Crystal  Case  Functional  Remark  Carbon 1s core-electron binding energy plus the adsorbate-free surface's work function, relative to C bonded to H, 2 C and Ru in gas-phase bis(ethylcyclopentadienyl)ruthenium(II) (1.43, 1.43 and 2.18 Å from its heavy neighbours) [eV]
pristine Pd(111)  C atom (bonded to H and 2 C, and to Pd of the surface) of intact adsorbed Ru(EtCp)2, areal coverage of 0.95 per square nanometer  PBEsol ΔSCF on r2SCAN+rVV10 geometries  not checked against measurements; partly dissociated, with a bond stretched by over 18%  -0.65